Task: estimate the DFT-LDA result for orthorhombic ordered Ge0.5Sn0.5O2 (Cmmm, No. 65) (uniaxial strain ∥ [010]: +3%, transverse dimensions constant).
Answer: energy relative to the unstrained cell 12.08 meV/atom and uniaxial stress, positive in tension 11.92 GPa

Q: What does MACE-MPA-0 (machine-learned potential) give for orthorhombic ordered AlP0.25As0.75 (Amm2, No. 38) (sheared by +5.4% between the [001] and [010] axes)?
A: The energy relative to the unstrained cell is 10.38 meV/atom and the shear stress is 2.706 GPa.

Q: What does r²SCAN+rVV10 give for tetragonal Bi2Pd (I4/mmm, No. 139) (uniaxial strain ∥ [110]: -3.6%) (remark: doubtful)?
A: The energy relative to the unstrained cell is 4.608 meV/atom.

Q: What does HSEsol give for Mo2S3Se (P3m1) (-1.5% uniaxial strain along [1-100]) (remark: doubtful: it includes the strain energy of another functional's geometry)?
A: The energy relative to the unstrained cell is -0.272 meV/atom.

Q: What does DFT (PBEsol) give for trigonal ordered Cd0.5Hg0.25Zn0.25S (P3m1, No. 156) (uniaxial strain ∥ [11-20]: -3%)?
A: The energy relative to the unstrained cell is 3.738 meV/atom and the uniaxial stress, positive in tension is -1.615 GPa.

Q: What does MACE-MPA-0 (machine-learned potential) give for NiAgAl2 (R3m) (-1.5% biaxial strain in the (0001) plane)?
A: The energy relative to the unstrained cell is 3.787 meV/atom and the mean in-plane stress, positive in tension is -2.793 GPa.

Task: estimate the PET-OMat-S (machine-learned potential) result for Ba2CaIrO6 (Fm-3m) (+2.4% uniaxial strain along [001]) (remark: not the ground state).
Answer: energy relative to the unstrained cell 4.671 meV/atom and uniaxial stress, positive in tension 3.957 GPa

Task: estimate the DFT (PBEsol) result for rhombohedral Zn2ScAl3O8 (R-3m, No. 166) (under biaxial strain of -0.8% in the (0001) plane).
Answer: energy relative to the unstrained cell 1.647 meV/atom and mean in-plane stress, positive in tension -3.057 GPa

Q: What does PET-MAD-S 1.6 (machine-learned potential) give for hexagonal Cr3Co3Ir2 (P-6m2, No. 187) (under biaxial strain of -0.8% in the (0001) plane)?
A: The energy relative to the unstrained cell is 1.941 meV/atom and the mean in-plane stress, positive in tension is -3.498 GPa.

Task: estimate the GFN1-xTB (tight binding) result for rhombohedral GaP (R-3m, No. 166) (under biaxial strain of -0.5% in the (11-20) plane).
Answer: energy relative to the unstrained cell 0.469 meV/atom and mean in-plane stress, positive in tension -0.659 GPa

Q: What does DFT (PBE) give for Pb5SnS4Se2 (C2/m) (+3% uniaxial strain along [010])?
A: The energy relative to the unstrained cell is 4.438 meV/atom and the uniaxial stress, positive in tension is 1.741 GPa.

Q: What does PBE+D3(BJ) give for α-BiI (C2/m) (+3.6% shear strain between [010] and [100])?
A: The energy relative to the unstrained cell is 2.737 meV/atom and the shear stress is 0.615 GPa.

Task: estimate the PBE+D4 result for In6PAs5 (Pm) (+1.5% shear strain between [001] and [100]).
Answer: energy relative to the unstrained cell 0.437 meV/atom and shear stress 0.326 GPa

Task: estimate the PET-OMat-S (machine-learned potential) result for Sc5YN6 (C2/m) (+3% uniaxial strain along [100]).
Answer: energy relative to the unstrained cell 9.616 meV/atom and uniaxial stress, positive in tension 8.106 GPa

Task: estimate the DFT (PBEsol) result for hexagonal Ti3Co3Ge2Si (P-62m, No. 189) (-4.5% (0001) biaxial strain, out-of-plane dimension fixed) (remark: doubtful).
Answer: energy relative to the unstrained cell 79.80 meV/atom

Q: What does PET-MAD-S 1.6 (machine-learned potential) give for monoclinic ordered Hf0.5Zr0.5Si0.5Ge0.5 (Pm, No. 6) (under biaxial strain of -2% in the (001) plane)?
A: The energy relative to the unstrained cell is 10.59 meV/atom and the mean in-plane stress, positive in tension is -4.836 GPa.

Task: estimate the SevenNet-l3i5 (machine-learned potential) result for monoclinic ordered Hf0.375Zr0.375Ti0.25O2 (C2, No. 5) (+1% (010) biaxial strain, out-of-plane dimension fixed).
Answer: energy relative to the unstrained cell 2.700 meV/atom and mean in-plane stress, positive in tension 3.657 GPa

Q: What does PET-MAD-S 1.6 (machine-learned potential) give for monoclinic IrPt3Si4 (Pm, No. 6) (under biaxial strain of +1.2% in the (010) plane)?
A: The energy relative to the unstrained cell is 3.778 meV/atom and the mean in-plane stress, positive in tension is 3.276 GPa.

Task: estimate the MACE-MPA-0 (machine-learned potential) result for monoclinic HfO2 (under biaxial strain of +2.4% in the (001) plane).
Answer: energy relative to the unstrained cell 15.91 meV/atom and mean in-plane stress, positive in tension 8.792 GPa

Q: What does DFT (PBE) give for monoclinic Ga4P3N (Cm, No. 8) (under biaxial strain of -1.2% in the (010) plane)?
A: The energy relative to the unstrained cell is 3.250 meV/atom and the mean in-plane stress, positive in tension is -2.359 GPa.

Task: estimate the PET-OMat-S (machine-learned potential) result for orthorhombic NbCoCu (Imma, No. 74) (uniaxial strain ∥ [001]: +2.4%, transverse dimensions constant).
Answer: energy relative to the unstrained cell 5.845 meV/atom and uniaxial stress, positive in tension 5.699 GPa

Task: estimate the MACE-MPA-0 (machine-learned potential) result for rhombohedral TiBiFe2O6 (R3, No. 146) (sheared by +2.25% between the [11-20] and [0001] axes) (remark: not the ground state).
Answer: energy relative to the unstrained cell 0.429 meV/atom and shear stress 0.516 GPa

Q: What does PET-OMat-S (machine-learned potential) give for PdPt2Ni (Pmmm) (-3.6% uniaxial strain along [010])?
A: The energy relative to the unstrained cell is 5.436 meV/atom and the uniaxial stress, positive in tension is -3.095 GPa.

Q: What does MEAM (force field) give for monoclinic NiPt (P2, No. 3) (uniaxial strain ∥ [001]: -0.8%)?
A: The energy relative to the unstrained cell is 0.572 meV/atom and the uniaxial stress, positive in tension is -1.752 GPa.